First-principles data

* As3Ca2Li3Mg (R3m, No. 160): HSE06 calculated lowest direct bandgap 2.43 eV
* Cu2GeSe4Sr (Ama2, No. 40): HSE06 calculated lowest direct bandgap 1.19 eV
* WMoTe4 (P-6m2): HSE06+D3 calculated lowest direct bandgap 1.33 eV, mass per unit volume 9.52 g/cc
* AcTe2Tl (R-3m, No. 166): HSE06 calculated lowest direct bandgap 2.26 eV
* AlNa3P2 (Ibam, No. 72): HSE06 calculated lowest direct bandgap 2.34 eV
* AgCrO4Rb (P-3m1, No. 164): HSE06 calculated lowest direct bandgap 3.57 eV
* Ca2BeN2 (I4/mmm): HSE06 calculated lowest direct bandgap 2.09 eV, mass per unit volume 2.69 g/cc, energy above the convex hull of competing phases -21 meV per atom
* GeLi2Mg (F-43m, No. 216): HSE06 calculated lowest direct bandgap 1.88 eV, mass per unit volume 2.80 g/cc, energy above the convex hull of competing phases 9 meV per atom